DFT results

We ran EAM (force field) on Pd7Cu2 in C2/m and found that its bulk modulus is 180 GPa.
We ran r²SCAN on the (100) surface of Mg2Zn3S5 in I-4m2 (7.7 Å film) and found that its valence band maximum below the vacuum level is 6.50 eV.
When a substitutional Pb impurity at the In site (PbIn) in In2S2Se in C2/c, No. 15 (1 out of 12) is calculated with MACE-MPA-0 (machine-learned potential), the ΔE_sub is 0.79 eV.
When the (110) surface plane of MoTa in Pmmm, No. 47 (11.7 Å slab) is calculated with BEEF-vdW, the WF is 4.22 eV.
When the (100) surface plane of t-HfO2 (3.6 Å slab) is calculated with r²SCAN (remark: doubtful: the cells may differ in a second way, such as a distortion that only some of them made, so their differences needn't come from the stated change), the valence band maximum below the vacuum level is 6.43 eV.
When a substitutional Cl impurity at the O site (ClO) in GeOSc in P4/nmm, No. 129 (1 out of 8) is calculated with AM05, the N(E) within ~0.4 eV of EF is 0.213 states/eV per atom.
When the (11-20) surface plane of Ag6O6Te in R-3, No. 148 (5.1 Å slab) is calculated with HSE03, the calculated bandgap is 0.79 eV.
When neutral antisite Te on the Si sublattice (TeSi) in PSi3Te4Y8 in R-3m, No. 166 (cell size N_atoms = 32) is calculated with r²SCAN, the mean outward relaxation of the nearest neighbours around the defect is 0.155 Å and the max. displacement of host atoms is 0.163 Å.
We ran HLE17 on a neutral Ni vacancy defect (VNi) (next to 8 Ni and 4 Sb) in HfNi6Sb in P4/mmm, No. 123 (cell size N_atoms = 32) and found that its N(E) within ~0.4 eV of EF is 0.540 states/eV per atom.
We ran r²SCAN+rVV10+SOC on Br4Cs2F2Ta in C2/m, No. 12 and found that its N(E) within ~0.2 eV of EF is 0.503 states/eV per atom.
We ran rVV10 on an atomically thin sheet of Co3NiO8 in R-3m, No. 166 (1-layer-thick film) and found that its ΔHf is -0.93 eV/atom.
When the (110) surface plane of Au4PtY5 in P4/mmm, No. 123 (10.0 Å slab) is calculated with r²SCAN+SOC, the WF is 3.30 eV.